First-principles data

orthorhombic LaYO3 (001)/bcc Mo (110) stack; r²SCAN+rVV10 (remark: an idealized interface; this method failed its lab check); inverse interface capacitance with frozen ions -0.8 m²/F; added equivalent oxide thickness with frozen ions -0.3 Å
Pbam PbZrO3(001), distorted by relaxation, on P-6m2 WC(10-10); r²SCAN+rVV10 (remark: an idealized interface; this method failed its lab check); inverse interface capacitance with frozen ions 0.1 m²/F; added equivalent oxide thickness with frozen ions 0.0 Å
ferroelectric orthorhombic ZrO2 (100)/bcc Nb (100) stack; r²SCAN+rVV10 (remark: an idealized interface; this method failed its lab check); inverse interface capacitance with frozen ions -2.0 m²/F; added equivalent oxide thickness with frozen ions -0.7 Å
orthorhombic Si2CN4 (100)/fcc Ni (110) stack; r²SCAN+rVV10 (remark: an idealized interface; this method failed its lab check); inverse interface capacitance with frozen ions -3.0 m²/F; added equivalent oxide thickness with frozen ions -1.0 Å
cubic ZnGa2O4 (110)/fcc Ni (110) stack; r²SCAN+rVV10 (remark: an idealized interface; this method failed its lab check); inverse interface capacitance with frozen ions -1.8 m²/F; added equivalent oxide thickness with frozen ions -0.6 Å
Pnma YScO3(001) on Im-3m Nb(110); r²SCAN+rVV10 (remark: carriers leaked into the film; an idealized interface; this method failed its lab check); inverse interface capacitance with frozen ions -2.4 m²/F; added equivalent oxide thickness with frozen ions -0.8 Å
trigonal Mg(OH)2 (0001)/fcc Rh (111) stack; r²SCAN+rVV10 (remark: an idealized interface; this method failed its lab check); inverse interface capacitance with frozen ions 0.0 m²/F; added equivalent oxide thickness with frozen ions 0.0 Å
cubic HfO2 (110) (distorted by relaxation)/rutile RuO2 (100) stack; r²SCAN+rVV10 (remark: an idealized interface; this method failed its lab check); inverse interface capacitance with frozen ions 3.2 m²/F; added equivalent oxide thickness with frozen ions 1.1 Å
Fm-3m MgO(100) on Fm-3m Ir(100); r²SCAN+rVV10 (remark: an idealized interface; this method failed its lab check); inverse interface capacitance with frozen ions -2.2 m²/F; added equivalent oxide thickness with frozen ions -0.7 Å
P-3m1 Ca(OH)2(0001) on Fm-3m Al(111); r²SCAN+rVV10 (remark: an idealized interface; this method failed its lab check); inverse interface capacitance with frozen ions 4.7 m²/F; added equivalent oxide thickness with frozen ions 1.6 Å
perovskite YScO3 (100)/fcc Pt (110) stack; r²SCAN+rVV10 (remark: an idealized interface; this method failed its lab check); inverse interface capacitance with frozen ions 0.4 m²/F; added equivalent oxide thickness with frozen ions 0.1 Å
hexagonal BN (0001)/graphene stack; r²SCAN+rVV10 (remark: an idealized interface; this method failed its lab check); inverse interface capacitance with frozen ions 5.8 m²/F; added equivalent oxide thickness with frozen ions 2.0 Å
cubic CaF2 (111)/hexagonal Ti (0001) stack; r²SCAN+rVV10 (remark: an idealized interface; this method failed its lab check); inverse interface capacitance with frozen ions -2.5 m²/F; added equivalent oxide thickness with frozen ions -0.9 Å
orthorhombic SrZrO3 (001)/fcc Ni (110) stack; r²SCAN+rVV10 (remark: an idealized interface; this method failed its lab check); inverse interface capacitance with frozen ions -1.4 m²/F; added equivalent oxide thickness with frozen ions -0.5 Å
rock-salt MgO (100)/α-Ta (100) stack; r²SCAN+rVV10 (remark: an idealized interface; this method failed its lab check); inverse interface capacitance with frozen ions -0.5 m²/F; added equivalent oxide thickness with frozen ions -0.2 Å
Fm-3m SrF2(110) on Fm-3m Pt(110); r²SCAN+rVV10 (remark: an idealized interface; this method failed its lab check); inverse interface capacitance with frozen ions 1.2 m²/F; added equivalent oxide thickness with frozen ions 0.4 Å
Pmc21 AlGaN2(010) on Fm-3m TiN(100); r²SCAN+rVV10 (remark: an idealized interface; this method failed its lab check); inverse interface capacitance with frozen ions -1.3 m²/F; added equivalent oxide thickness with frozen ions -0.5 Å
rock-salt MgO (100)/fcc Pt (100) stack; r²SCAN+rVV10 (remark: an idealized interface; this method failed its lab check); inverse interface capacitance with frozen ions -1.7 m²/F; added equivalent oxide thickness with frozen ions -0.6 Å
orthorhombic SrHfO3 (001)/WSe2 monolayer stack; r²SCAN+rVV10 (remark: an idealized interface; this method failed its lab check); inverse interface capacitance with frozen ions 8.1 m²/F; added equivalent oxide thickness with frozen ions 2.8 Å
monoclinic HfO2 (10-1)/fcc Pt (100) stack; r²SCAN+rVV10 (remark: an idealized interface; this method failed its lab check); inverse interface capacitance with frozen ions 0.8 m²/F; added equivalent oxide thickness with frozen ions 0.3 Å
Cm ScAl3N4(010) on P63mc MoN(11-20); r²SCAN+rVV10 (remark: an idealized interface; this method failed its lab check); inverse interface capacitance with frozen ions -0.1 m²/F; added equivalent oxide thickness with frozen ions 0.0 Å
hexagonal AlN (11-20)/tetragonal MoO2 (100) stack; r²SCAN+rVV10 (remark: an idealized interface; this method failed its lab check); inverse interface capacitance with frozen ions 1.2 m²/F; added equivalent oxide thickness with frozen ions 0.4 Å
SiO2 (101) [P41212]/hexagonal WC (11-20) stack; r²SCAN+rVV10 (remark: an idealized interface; this method failed its lab check); inverse interface capacitance with frozen ions 0.1 m²/F; added equivalent oxide thickness with frozen ions 0.0 Å
tetragonal MgF2 (100)/rutile RuO2 (100) stack; r²SCAN+rVV10 (remark: an idealized interface; this method failed its lab check); inverse interface capacitance with frozen ions 2.3 m²/F; added equivalent oxide thickness with frozen ions 0.8 Å